DFT results

According to PBE0-D3(BJ), the gas-phase reaction IrI2 → IrI + I (remark: spin-orbit coupling is treated only roughly) has a d(Ir-I) to the leaving ligand in the reactant of 2.481 Å, a total Mayer-Wiberg bond order to the leaving ligand of 0.98, a compliance-based force constant of the bond that breaks of 221 N/m, a q_Bader(leaving ligand) in the reactant of -0.16 e and an electronic dissociation energy to frozen fragments of 322 kJ mol⁻¹.